First-principles data

Formula & Case & Functional & Remark & Result \\
\hline
CH$_{3}$ adspecies on the Si termination of NbSi$_{2}$(10$\bar{1}$2) & - & r2SCAN+rVV10//rev-vdW-DF2 & the same calculation in rev-vdW-DF2 missed its lab check & adsorption energy (negative if bound) -2.52 eV; formation energy (against CH4(g) and H2(g)) -0.17 eV \\
amorphous SiO$_{2}$ with 4.1 OH/nm² & bis(tert-butylimido)bis(dimethylamido)molybdenum adsorbed on a full inhibitor layer of butylphosphonic acid (bound by BuPO3H2 + OH* → PC4H10O3* + H2O; 3.4 per nm²), 1.45 nm² surface unit cell & transition-state theory on rev-vdW-DF2//r2SCAN+rVV10 & not checked against measurements; one patch of a glass that a learned potential made; the slab has a lower form; with estimated vibrations & Arrhenius activation energy of molecular desorption (250 °C) 0.76 eV; log10 of the rate constant of molecular desorption in s⁻¹ (150 °C) 10.7; log10 of the rate constant of molecular desorption in s⁻¹ (250 °C) 12.4 \\
HF$_{2}$⁻-mediated Ge–Si bond scission in the SiGe model cluster Ge(OH)$_{3}$-SiH$_{3}$ in water & plus 3 explicit H2O, etchant conc. 1 M, proceeding associatively & PBE0-D3(BJ)/SMD//B3LYP-D4 & this method missed its lab check; ωB97M-V's barriers for Ge and SiGe are far above those from measured etch rates & Gibbs energy barrier at 25 °C (largest rise from the reactants or any minimum reached first) 148.2 kJ/mol; log10 of the Eyring rate per bond in s⁻¹ (25 °C, 1 mol/L of etchant) -13.2 \\
amorphous InGaZnO_x (In/Ga/Zn molar ratio 1/1/4) & Zn atom (neighbours O at 1.99, 2.00, 2.07 and 2.16 Å; H at 1.87 Å; nearest metal Zn at 2.99 Å; 1.87 Å from the defect) at an O vacancy holding two H (charge +1; as two H on metals; the missing O was bonded to 2 In and 2 Zn; nearest metals Zn at 2.0 Å, In at 2.0 Å, Zn at 2.2 Å, In at 2.9 Å and Ga at 3.0 Å) & HSE06 on r2SCAN geometries & a learned potential made the glass; the structure isn't a minimum in HSE06; the isotropic part lacks core polarization; this form is never the stable one in HSE06 & isotropic ⁶⁷Zn hyperfine coupling -19.1 MHz; principal ⁶⁷Zn hyperfine value (smallest in size) -8.0 MHz; principal ⁶⁷Zn hyperfine value (middle in size) -21.8 MHz; principal ⁶⁷Zn hyperfine value (largest in size) -27.4 MHz \\